Simulation summary

When LiTlPtO4 (space group Imma, no. 74) is calculated with DFT-r2SCAN, the calculated VBM–CBM gap is 1.60 eV. We ran DFT-r2SCAN on BaMgAu4Zn2 (space group R-3m, no. 166) and found that its calculated VBM–CBM gap is 0.00 eV. We ran DFT-r2SCAN on KNa3Cu2As2 (space group Pm, no. 6) and found that its calculated VBM–CBM gap is 0.82 eV. When WAs2 (tungsten diarsenide) (space group Cmc21, no. 36) is calculated with DFT-HSE06, the calculated VBM–CBM gap is 0.00 eV. We ran DFT-HSE06 on MnInIBr2 (space group P21/m, no. 11) and found that its calculated VBM–CBM gap is 2.23 eV. We ran DFT-HSE06 on Ca2PaS4 (space group Pbam, no. 55) and found that its calculated VBM–CBM gap is 2.10 eV. We ran DFT-HSE06 on Na4ZrMo4O16 (space group I41/a, no. 88) and found that its calculated VBM–CBM gap is 5.11 eV. We ran DFT-r2SCAN on BaRhPdSn2 (space group I-4m2) and found that its calculated VBM–CBM gap is 0.00 eV. When CsMgAcF6 (space group Imma, no. 74) is calculated with DFT-HSE06, the calculated VBM–CBM gap is 8.29 eV. We ran DFT-r2SCAN on Ba3Pd4Al4 (space group Cmcm, no. 63) and found that its calculated VBM–CBM gap is 0.00 eV. When MnTeO4 (space group P2/c) is calculated with DFT-HSE06, the calculated VBM–CBM gap is 1.34 eV. We ran DFT-HSE06 on TlYO3 (space group R-3, no. 148) and found that its calculated VBM–CBM gap is 2.92 eV. When Ba2CrPaS6 (space group P21/c) is calculated with DFT-HSE06, the calculated VBM–CBM gap is 2.21 eV. We ran DFT-r2SCAN on Ta3FeB7 (space group Cmcm, no. 63) and found that its calculated VBM–CBM gap is 0.00 eV. When NaMgZn2F8 (space group C2/m, no. 12) is calculated with DFT-HSE06, the calculated VBM–CBM gap is 0.00 eV. We ran DFT-HSE06 on Cs4PdGe2O7 (space group P-1, no. 2) and found that its calculated VBM–CBM gap is 3.97 eV. When CsRb2VCl6 (space group P21/m, no. 11) is calculated with r²SCAN+U+rVV10, the calculated VBM–CBM gap is 1.63 eV. When CsTlRe2O8 (space group P-3m1, no. 164) is calculated with DFT-HSE06, the calculated VBM–CBM gap is 4.78 eV. We ran DFT-r2SCAN on MgNiSi (space group Pnma, no. 62) and found that its calculated VBM–CBM gap is 0.00 eV. When TlCaBiO4 (space group Imma, no. 74) is calculated with DFT-HSE06, the calculated VBM–CBM gap is 2.11 eV. We ran DFT-r2SCAN on Sc6FeAs2 (space group P-62m, no. 189) and found that its calculated VBM–CBM gap is 0.00 eV. When Ta3Ru5 (space group Pbam, no. 55) is calculated with DFT-r2SCAN, the calculated VBM–CBM gap is 0.00 eV. We ran r²SCAN+rVV10 on C6H16Cl2N2O3 (space group P21, no. 4) and found that its calculated VBM–CBM gap is 5.83 eV. We ran DFT-HSE06 on Sr6Sc2Al4O15 (space group C2, no. 5) and found that its calculated VBM–CBM gap is 5.78 eV. We ran DFT-HSE06 on NbS2F2 (space group P-1, no. 2) and found that its calculated VBM–CBM gap is 2.63 eV. We ran DFT-HSE06 on CaCuGeO4·H2O (space group P21/c, no. 14) and found that its calculated VBM–CBM gap is 4.17 eV. When SmErNCl3 (space group C2/m, no. 12) is calculated with DFT-HSE06 (remark: 4f levels left out), the calculated VBM–CBM gap is 3.10 eV. When CsNa2PSe4 (space group I-42m, no. 121) is calculated with r²SCAN+rVV10, the calculated VBM–CBM gap is 2.07 eV. When Cu3Pd3Te8 (space group R-3m, no. 166) is calculated with r²SCAN+rVV10, the calculated VBM–CBM gap is 0.00 eV. We ran DFT-HSE06 on YSeS (space group I4/mmm) and found that its calculated VBM–CBM gap is 0.00 eV. When Sc3Pd4Al (space group I4/mmm, no. 139) is calculated with DFT-r2SCAN, the calculated VBM–CBM gap is 0.00 eV. We ran DFT-HSE06 on BaZnSiS4 (space group Fdd2, no. 43) and found that its calculated VBM–CBM gap is 4.14 eV.